Simulation summary

BaZrTe3 (Pnma), (001) surface
functional: r²SCAN+rVV10
surface formation energy: 0.53 J/m^2

BaSrSb₃ (#52), (101) face
functional: r²SCAN+rVV10
surface formation energy: 0.53 J/m^2

V₃Mn₄Al (#229), (110) face
functional: r2SCAN
surface formation energy: 2.14 J/m^2

C4P2F12 (P21/c), (012) surface
functional: r²SCAN+rVV10
surface formation energy: 0.10 J/m^2

V₆CoSi (#200), (110) face, NM calculation
functional: r2SCAN
surface formation energy: 3.06 J/m^2

PdSnSe₂ (#12), (111̄) face
functional: r²SCAN+rVV10
remark: perhaps lowered by a distortion
surface formation energy: 0.25 J/m^2

Ba7SrZn16O24 (Fmmm), (100) surface
functional: r2SCAN
surface formation energy: 0.83 J/m^2

GaAlAsP (#160), (011̄8) face
functional: r²SCAN+rVV10
surface formation energy: 1.00 J/m^2

W₃₁In (#225), (110) face
functional: r2SCAN
surface formation energy: 3.36 J/m^2

AgZnGaS₃ (#8), (311̄) face
functional: r2SCAN
surface formation energy: 0.55 J/m^2

Y₁₅WO₁₈(O₂)₇ (#8), (120) face
functional: r2SCAN
remark: may be polar
surface formation energy: 0.77 J/m^2

Co2Si-type Pd₂Sn, (013) face
functional: r2SCAN
surface formation energy: 1.11 J/m^2

V5Si3 (I4/mcm), (111) surface
functional: r2SCAN
surface formation energy: 2.73 J/m^2

A15 Mo₃Os, (111) face
functional: r²SCAN+rVV10
surface formation energy: 3.62 J/m^2

pyrochlore Gd₂Ru₂O₇, (210) face
functional: r2SCAN
remark: may be polar
surface formation energy: 1.72 J/m^2

CaSiO₃ (#74), (011) face
functional: r2SCAN
surface formation energy: 1.30 J/m^2

B2 RhGa (#221), (110) face
functional: r2SCAN
surface formation energy: 1.29 J/m^2

AgCd2GaSe2S2 (Cm), (001) surface
functional: r²SCAN+rVV10
surface formation energy: 0.44 J/m^2

Cd₂Sn₂As₃P (#5), (201̄) face
functional: r2SCAN
surface formation energy: 0.61 J/m^2

CoNiSi₄ (#123), (201) face, NM calculation
functional: r2SCAN
surface formation energy: 1.71 J/m^2

In₂AlP₃ (#119), (100) face
functional: r2SCAN
surface formation energy: 0.81 J/m^2

Ba₈W₇N₂₄Te (#1), (100) face
functional: r2SCAN
remark: may be polar
surface formation energy: 0.46 J/m^2

Rb₂AgErCl₆ (#225), (221) face
functional: r²SCAN+rVV10
surface formation energy: 0.35 J/m^2

Hg2InBi5 (Cm), (20-1) surface
functional: r²SCAN+rVV10
surface formation energy: 0.43 J/m^2